Calculations on RuRhAu2 in F222 with optB86b-vdW (remark: doubtful: it includes the strain energy of another functional's geometry) yield an energy of mixing from RhAu and RuAu in the I41/amd structure of 24.04 meV/atom.